Computed values

r2SCAN meta-GGA gives Nb substituting for Ru at the (10-12) coherent twin boundary in ruthenium metal (space group P63/mmc) a q_Bader(Nb), tighter site in the fault plane of 1.27 e, a distance from Nb to its nearest atom, on the tighter site in the fault plane of 2.549 Å, a Bader charge of Nb far from the fault of 1.32 e, a dNN(Nb) far from the fault of 2.67 Å and a relaxation volume at a bulk-like site far from the fault plane of 3.9 Å^3.
r2SCAN on r2SCAN+rVV10 geometries predicts that a surface Nb atom (bonded to 14 Nb; 2.2 Å below the surface's top heavy atom; one of 16 alike) of bare Nb(110) has a Q_Bader of Nb (ground state) of 0.10 e and a Nb Bader charge (core-hole state, incl. hole charge) of -0.59 e.
r2SCAN meta-GGA predicts that vacancy-mediated migration of Nb in scandium trialuminide (space group Pm-3m) (replacing aluminum, with an aluminum-site vacancy as its partner) has a Bader atomic charge of niobium in the transition-state configuration of -0.57 e, a local magnetic moment on Nb in the transition state of 0.48 μ_B, a V_rel (saddle point) of 1.9 Å^3, a d_min(Nb-Al) at the TS of 2.62 Å and a d_min(Nb-Sc) at the TS of 2.73 Å.
r2SCAN meta-GGA gives vacancy-mediated migration of Nb in molybdenum (space group Im-3m) (replacing molybdenum, with a molybdenum-site vacancy as its partner) a Bader charge on Nb in the most stable configuration of 0.70 e, a magnetic moment of the niobium atom in the minimum-energy configuration of 0.0 μ_B, a ΔV_rel (ground state) of -4.0 Å^3 and a closest Nb-Mo contact in the lowest-energy structure of 2.75 Å.
r2SCAN+rVV10 predicts that one Nb atom on free-standing monolayer 1H-MoS2 with O in place of one S of the upper face (where it lands from above) has a net Bader charge of Nb of 1.38 e, a Nb magnetic moment (Hirshfeld) of 1.50 μ_B, a net spin moment of 3 μ_B, a shortest Nb–O distance d_min of 1.87 Å, a shortest Nb–S distance d_min of 2.46 Å and a shortest Nb–Mo distance d_min of 2.58 Å.
r2SCAN meta-GGA gives amorphous Ta36Si14N50 with one added Nb atom (initial guess: largest voids, structure relaxed, mean across sites) (remark: a learned potential made the glass) a Nb Bader charge in the transition state for the lowest-barrier migration hop of 1.68 e, a volume of the Bader basin of Nb at the easiest hop's saddle of 12.7 Å^3, a μ(Nb) at the saddle point, lowest-barrier hop of 0.2 μ_B and a minimum Nb–neighbour separation at the saddle point of the most facile hop of 2.01 Å.
r2SCAN+rVV10 predicts that one Nb atom on free-standing monolayer 1H-WS2 with one S vacancy in the upper face (where it lands from below) has a net Bader charge of Nb of 1.14 e, a Nb magnetic moment (Hirshfeld) of 2.49 μ_B, a net spin moment of 3 μ_B, a shortest Nb–S distance d_min of 2.38 Å and a shortest Nb–W distance d_min of 3.02 Å.
r2SCAN+rVV10 predicts that lone niobium atom on a free-standing one-layer 1H-WSe2 membrane with one missing Se atom in the top face (as adsorbed, bottom-side approach) has a net Bader charge of Nb of 1.17 e, a Nb magnetic moment (Hirshfeld) of 0.49 μ_B, a net spin moment of 1 μ_B, a shortest Nb–W distance d_min of 2.37 Å and a shortest Nb–Se distance d_min of 2.40 Å.
r2SCAN meta-GGA predicts that Nb_Mo at the (110) stacking fault in molybdenum disilicide (space group I4/mmm) (fault vector 1/4[1-11]) has a Bader charge of Nb at the site nearest the fault plane of 0.76 e, a dNN(Nb), site closest to fault plane of 2.586 Å, a Bader charge of Nb far from the fault of 0.75 e, a dNN(Nb) far from the fault of 2.615 Å and a relaxation volume at a bulk-like site far from the fault plane of 3.4 Å^3.
r2SCAN meta-GGA predicts that amorphous WN with one added Nb atom (initial guess: largest voids, structure relaxed, mean across sites) (remark: a learned potential made the glass) has a Nb Bader charge in the transition state for the lowest-barrier migration hop of 1.77 e, a volume of the Bader basin of Nb at the easiest hop's saddle of 12.3 Å^3, a μ(Nb) at the saddle point, lowest-barrier hop of 0.0 μ_B and a minimum Nb–neighbour separation at the saddle point of the most facile hop of 1.99 Å.
r2SCAN+rVV10 gives Nb adatom on free-standing 1H-MoSe2 monolayer with a Mo monovacancy (adatom at its binding site) a net Bader charge of Nb of 1.52 e, a Nb magnetic moment (Hirshfeld) of 0.08 μ_B, a net spin moment of 1 μ_B, a shortest Nb–Se distance d_min of 2.56 Å and a shortest Nb–Mo distance d_min of 3.29 Å.